First-principles data

formula; symmetry; system; theory; result; expt.
Ni2InSb; Pmn21, no. 31; -; PET-MAD-S 1.6 (machine-learned potential); mean atomic volume 16.1 Å³/atom; -
W3Re; P2/m, no. 10; (001) plane strained biaxially by +2%, remaining dimensions unchanged; DFT-PBEsol; calculated energy gap 0.00 eV; unstrained W3Re (A15, Pm-3n): band gap 0 eV (a metal, no gap)